First-principles data

* CdO<sub>8</sub>S<sub>2</sub>Sr in R-3, cell parameters taken from SrMgS<sub>2</sub>O<sub>8</sub>: GGA-PBEsol effective mass of electrons 0.57 mₑ
* F<sub>6</sub>SrV in Fm-3m: LAK net magnetic moment μ 0.1 μB/atom
* Rb2K2Ag2AsP in P1: r²SCAN atomic volume 31 Å³/atom
* Ge<sub>7</sub>Se<sub>6</sub>Te in C2/m: PET-OMat-S (machine-learned potential) atomic volume 23 Å³/atom